Computed values

| crystal | space group | case | functional | result |
|---|---|---|---|---|
| ordered Sn0.5Si0.5(001) surface | Pmma | hydrogen-terminated film, 12.2 Å thick | PET-OMat-S (machine-learned potential) | surface formation energy with respect to the bulk and H2 molecules 0.787 J m⁻² |
| Bi2NdO4Br | P4/mmm | - | r2SCAN meta-GGA | density of states N(E) averaged over approximately E_F ± 0.4 eV 0.282 states/eV per atom; spin polarization P close to the Fermi level 99.07 %; largest local magnetic moment (spin contribution) 2.674 Bohr magnetons |
| ZrCuSiAs | P4/nmm | Sn substituting for As, 1 in 8 | PET-OMat-S (machine-learned potential) | energy of substitution 1.45 eV |
| Ta4CoNi | I422 | - | EAM (force field) | volume 15.6 A^3/atom |